Simulation summary

| Compound | Space group | Functional | Result |
|---|---|---|---|
| NbRu3V2 | P4/mmm, #123 | r²SCAN | magnitude of the V quadrupole coupling constant 1.92 MHz; position of the highest-frequency peak in the vanadium NQR spectrum 0.411 MHz |
| NdNi2Ge2 | I4/mmm | r²SCAN | magnitude of the Ge quadrupole coupling constant 42.7 MHz; position of the highest-frequency peak in the germanium NQR spectrum 7.12 MHz |
| CaMn2B6 | Immm | r²SCAN | magnitude of the Mn quadrupole coupling constant 16.3 MHz; position of the highest-frequency peak in the manganese NQR spectrum 4.46 MHz |
| MgO6RhSr2 | I4/m, #87 | r²SCAN | magnitude of the Mg quadrupole coupling constant 0.747 MHz; position of the highest-frequency peak in the magnesium NQR spectrum 0.224 MHz; electric field gradient V_zz at Rh 1.03 ×10²¹ V/m²; EFG asymmetry (Rh) 0.00 |
| CaO2Sr | I4_1/amd, #141 | r²SCAN | magnitude of the Ca quadrupole coupling constant 2.53 MHz; position of the highest-frequency peak in the calcium NQR spectrum 0.542 MHz; electric field gradient V_zz at O 1.72 ×10²¹ V/m²; EFG asymmetry (O) 0.76; magnitude of the O quadrupole coupling constant 1.06 MHz; position of the highest-frequency peak in the oxygen NQR spectrum 0.292 MHz |
| Mo3RbTe3 | P6_3/m, #176 | r2SCAN+rVV10 | magnitude of the Mo quadrupole coupling constant 3.67 MHz; position of the highest-frequency peak in the molybdenum NQR spectrum 1.06 MHz; electric field gradient V_zz at Te -18.2 ×10²¹ V/m²; EFG asymmetry (Te) 0.75 |
| AsCa2PZn | Cmc2_1, #36 | r²SCAN | magnitude of the As quadrupole coupling constant 91.0 MHz; position of the highest-frequency peak in the arsenic NQR spectrum 52.3 MHz; electric field gradient V_zz at P -4.55 ×10²¹ V/m²; EFG asymmetry (P) 0.68 |
| Ag5CuPd2 | Pbam, #55 | r²SCAN | magnitude of the Cu quadrupole coupling constant 11.8 MHz; position of the highest-frequency peak in the copper NQR spectrum 5.92 MHz |
| GeLi2MgS4 | Pmn2_1, #31 | r²SCAN | magnitude of the Mg quadrupole coupling constant 1.95 MHz; position of the highest-frequency peak in the magnesium NQR spectrum 0.586 MHz; electric field gradient V_zz at Ge 0.44 ×10²¹ V/m²; EFG asymmetry (Ge) 0.59; magnitude of the Ge quadrupole coupling constant 2.08 MHz; position of the highest-frequency peak in the germanium NQR spectrum 0.338 MHz |
| BiHO12P4 | P-1, #2 | r²SCAN | magnitude of the H quadrupole coupling constant 0.216 MHz; position of the highest-frequency peak in the hydrogen NQR spectrum 0.168 MHz |
| Br8Na2NbRb | P-1, #2 | r2SCAN+rVV10 | magnitude of the Na quadrupole coupling constant 2.96 MHz; position of the highest-frequency peak in the sodium NQR spectrum 1.56 MHz; electric field gradient V_zz at Nb -5.06 ×10²¹ V/m²; EFG asymmetry (Nb) 0.90; magnitude of the Nb quadrupole coupling constant 39.1 MHz; position of the highest-frequency peak in the niobium NQR spectrum 6.07 MHz |
| HfTaTe4 | P2/m, #10 | r2SCAN+rVV10 | magnitude of the Ta quadrupole coupling constant 1293 MHz; position of the highest-frequency peak in the tantalum NQR spectrum 275 MHz |
| Ag2NiGeS4 | P1 | r²SCAN | magnitude of the Ge quadrupole coupling constant 3.30 MHz; position of the highest-frequency peak in the germanium NQR spectrum 0.520 MHz |
| BBaNaS3 | C2/m, #12 | r²SCAN | magnitude of the B quadrupole coupling constant 2.36 MHz; position of the highest-frequency peak in the boron NQR spectrum 1.18 MHz |
| NbPd8V2 | C2/m, #12 | r²SCAN | magnitude of the V quadrupole coupling constant 1.05 MHz; position of the highest-frequency peak in the vanadium NQR spectrum 0.208 MHz |
| MnNi3Zn2 | P4/mmm, #123 | r²SCAN | magnitude of the Zn quadrupole coupling constant 1.47 MHz; position of the highest-frequency peak in the zinc NQR spectrum 0.441 MHz |